{"formula": "diamond (carbon)", "case": "S-S pair (S_{C}–S_{C}), charge +1, spin 1/2, about C2h symmetry, nucleus: C with 4 C at 1.52 to 1.55 Å, 3.91 Å from the atom with the most spin, mean of 4 alike", "xc": "PBEsol on HSE06 geometries", "isotropic ¹³C hyperfine coupling constant [MHz]": 6.46, "¹³C anisotropic hyperfine parameter b (A∥ = a + 2b) [MHz]": 0.66, "Voronoi spin population of the atom [electrons]": 0.007}